Simulation summary

Cu2O(100) with bridging OH at an areal density of 5.6/nm², standing in for copper's native oxide, reaction Ru(cymene)(chd) → Ru(cymene)* + chd (with one of the surface's OH pulled off it and onto the Ru in the product's settled form; Ru(cymene)(chd) = (1,3-cyclohexadiene)(p-cymene)ruthenium), 1.43 nm² cell, gas at 10 Pa / transition-state theory on rev-vdW-DF2//r²SCAN+rVV10 (remark: not checked against measurements; with estimated vibrations) / Arrhenius activation energy for product desorption into the gas phase at 250 °C: 0.62 eV / log10 of the rate coefficient for desorption of the gaseous product in s⁻¹ at 250 °C: 10.0
amorphous Si3N4 with 4.3×10¹⁴ cm⁻² NH2 and 4.3×10¹⁴ cm⁻² NH, HfCl4 adsorbed, 1.16 nm² cell / transition-state theory on optB88-vdW//r²SCAN+rVV10 (remark: not checked against measurements; one patch of a glass that a learned potential made; the slab has a lower form) / activation energy of non-dissociative desorption at 250 °C (Arrhenius): 1.91 eV / base-10 logarithm of the rate constant for desorption of the intact molecule in s⁻¹ at 150 °C: -5.0 / base-10 logarithm of the rate constant for desorption of the intact molecule in s⁻¹ at 250 °C: -0.7 / base-10 logarithm of the rate constant for desorption of the intact molecule in s⁻¹ at 350 °C: 2.3 / base-10 logarithm of the rate constant for desorption of the intact molecule in s⁻¹ at 450 °C: 4.4
isolated neutral K–Co atom pair, lowest electronic state found, classical scattering by the repulsive part of the potential, by centre-of-mass energy / scalar-relativistic PBE0 (remark: not checked against measurements) / transport cross section at 100 eV: 2.99 Å² / transport cross section at 300 eV: 1.80 Å² / transport cross section at 1000 eV: 0.973 Å² / transport cross section at 3000 eV: 0.469 Å²
the reaction BF* + H* → HF* + B* on W(110) / harmonic transition-state theory on RPBE//rev-vdW-DF2 (remark: only an estimate, as no saddle converged) / log10 of the forward rate coefficient in s⁻¹ per surface site at 200 °C, for unit coverages of the reactants: -12.7 / log10 of the forward rate coefficient in s⁻¹ per surface site at 300 °C, for unit coverages of the reactants: -8.1 / log10 of the forward rate coefficient in s⁻¹ per surface site at 400 °C, for unit coverages of the reactants: -4.8 / log10 of the reverse rate constant in s⁻¹ at 300 °C, per site at unit coverages: 9.1
GaF3(01-12) with one added GaF3 unit, reaction Ga* + F* + Al(CH3)3(g) → Ga(CH3)* + AlF(CH3)2(g) at the added Ga atom (originally bonded to 6 F), 2.01 nm² cell / r²SCAN+rVV10 (remark: not checked against measurements) / reaction energy of ligand uptake: -1.61 eV
Sb in place of one Al atom in the top plane of the Al/Ir-terminated IrAl(110) surface / rev-vdW-DF2 / Sb height above the topmost atoms of the clean surface: 0.69 Å / displacement Δr of Sb from its nominal lattice site: 0.69 Å / r(Sb–nearest Ir): 2.74 Å / r(Sb–nearest Al): 3.17 Å / q_Bader(Sb): 0.44 e / maximum relaxation distance of any host atom: 0.10 Å
CoSi2 (Fm-3m, #225), 1/2[1-10](111) slip, between atomic planes 1.52 Å apart, under 3% tensile strain along the plane's normal, counting the work against that constant stress / PBEsol on r²SCAN geometries (remark: not checked against measurements) / γ_us (normal relaxation only): 1700 mJ/m²
the gas-phase ion-pair formation e⁻ + GaMe(NHtBu) → GaMe⁺ + NHtBu⁻ + e⁻ / r²SCAN-D4//ωB97X-D3(BJ) (remark: not checked against measurements) / thermochemical threshold E_th(0 K): 9.01 eV
a free-standing (010) film of 6 cation layers cut from polar orthorhombic (Pca21) Hf0.5Zr0.5O2, polar axis c, Hf and Zr in alternate planes, with 1 × (O replaced by 2 Cl) on each face per 27 Å² cell / r²SCAN on r²SCAN+rVV10 geometries (remark: not checked against measurements) / surface energy (mean of both faces, relative to the crystal and free HCl and H2O at 0 K): 1.09 J/m^2 / energy with respect to the bulk monoclinic (P21/c) phase and isolated HCl and H2O molecules at 0 K: 356.5 meV per cation / bulk energy of the parent phase with respect to monoclinic P21/c bulk: 54.6 meV per cation / ΔE per O → 2 Cl exchange vs. the bare slab (HCl in, H2O out, negative if favorable): -1.440 eV / size of the vacuum-level shift from one face to the other: 0.00 eV
gas-phase dissociative electron attachment e⁻ + AlCl(OiPr) → Al(OiPr) + Cl⁻ / ωB97M-V//ωB97X-D3(BJ) (remark: not checked against measurements) / thermochemical threshold E_th(0 K): -0.77 eV
the gas-phase dissociative ionization e⁻ + BOCl2 → BOCl⁺ + Cl + 2 e⁻ / ωB97M-V//ωB97X-D3(BJ) (remark: not checked against measurements) / thermochemical threshold E_th(0 K): 13.43 eV
reaction Al(N(CH3)2)2(CH3O)* → Al(N(CH3)2)(CH3O)* + N(CH3)2* on Al-terminated Al3Ta(110) / harmonic transition-state theory on r²SCAN+rVV10//rev-vdW-DF2 (remark: the same calculation in rev-vdW-DF2 missed its lab check on barriers) / log10 of the forward rate coefficient in s⁻¹ at 200 °C: 3.9 / log10 of the forward rate coefficient in s⁻¹ at 300 °C: 5.7 / log10 of the forward rate coefficient in s⁻¹ at 400 °C: 7.0 / log10 of the reverse rate constant in s⁻¹ at 300 °C, per site at unit coverages: 10.0 / log10 of the reaction probability per gas-surface collision at 300 °C: 0.0
Cu at the Σ11 (113)[1-10] symmetric tilt grain boundary in fcc Al, one solute atom per 0.93 nm² / DFT (PBEsol) (remark: only its sign in r2SCAN was checked against measurements) / Rice-Wang ΔW_sep per solute, most favorable free-surface site on either side of the fracture (< 0 embrittling): 0.02 eV
Cu occupying Sc sites at the coincidence-lattice interface of Al3Sc(111) against Ti-terminated TiN(111), one solute atom per 0.87 nm², matched at 1:4 surface cells, rotated by 0°, TiN strained by -3.4% and -3.4% / DFT (r2SCAN) (remark: not checked against measurements; an idealized interface, with no sites tried inside the TiN) / solute segregation energy to the energetically preferred site from a substitutional site in bulk Al3Sc (negative if bound): -1.23 eV
HfI4 adsorbed on Cl-terminated Si(100)-(2×1) with one Cl per dimer atom, coverage 0.85 per nm², intact / rev-vdW-DF2//r²SCAN+rVV10 (remark: not checked against measurements; at best metastable, as a reacted form is lower in r2SCAN+rVV10) / electronic adsorption energy ΔE_ads, exothermic negative: -0.39 eV
bare Ru(0001), C atom (bonded to H and 2 C) of intact adsorbed pyridine, coverage 0.99 per nm² / r²SCAN ΔSCF on r²SCAN+rVV10 geometries (remark: not checked against measurements) / core-level C 1s binding-energy shift (relative to C bonded to H and 2 C in gaseous pyridine, 1.39 and 1.39 Å from its heavy neighbours, after adding the adsorbate-free surface's work function): -1.43 eV / initial-state part of the C 1s shift (relative to C bonded to H and 2 C in gaseous pyridine, 1.39 and 1.39 Å from its heavy neighbours, after adding the adsorbate-free surface's work function): 1.88 eV / final-state (screening) part of the C 1s shift (relative to C bonded to H and 2 C in gaseous pyridine, 1.39 and 1.39 Å from its heavy neighbours, after adding the adsorbate-free surface's work function): -3.31 eV